Computed values

monoclinic LaCa4B3O10 (space group Cm), chlorine replacing oxygen (site 2 of 6), site fraction 1/20 by SCAN+rVV10 (remark: doubtful: it includes the strain energy of another functional's geometry) => substitution energy E_sub 5.09 eV
tetragonal NpOSe (space group P4/nmm), chlorine replacing selenium, site fraction 1/8 by GGA-PBEsol => substitution energy E_sub -0.95 eV
orthorhombic CrVB2 (space group Amm2), titanium replacing vanadium, site fraction 1/7 by HSE => substitution energy E_sub -0.14 eV
orthorhombic ZnCu2GeS4, phosphorus replacing sulfur (site 1 of 3), site fraction 1/16 by r2SCAN+D3(BJ) (remark: doubtful: it includes the strain energy of another functional's geometry) => substitution energy E_sub 1.40 eV
orthorhombic PdHfSb (space group Pnma), cadmium replacing antimony, site fraction 1/8 by r2SCAN+SOC (remark: doubtful: it includes the strain energy of another functional's geometry) => substitution energy E_sub 0.77 eV
Mg4La2RhAg (space group Amm2), Y substituting for La (13-fold site), 1 in 8 by GGA-PBEsol => substitution energy E_sub 0.02 eV
NiVO4 (space group Imma), Ti substituting for V, 1 in 6 by r2SCAN+rVV10 (remark: doubtful: it includes the strain energy of another functional's geometry) => substitution energy E_sub -0.53 eV
orthorhombic ordered Ge0.75Si0.25 (space group Pmma), lead replacing germanium (site 3 of 3), site fraction 1/24 by r2SCAN+SOC (remark: doubtful: it includes the strain energy of another functional's geometry) => substitution energy E_sub 1.05 eV